DFT results

Task: estimate the BEEF-vdW result for ordered Sr₀.₅Ca₀.₅Ag₂Al₂ [No. 74] (remark: doubtful: it includes the strain energy of another functional's geometry).
Answer: ΔH_mix relative to SrAg₂Al₂ (P4/nmm) and CaAg₂Al₂ (P4/nmm) 0.535 meV/atom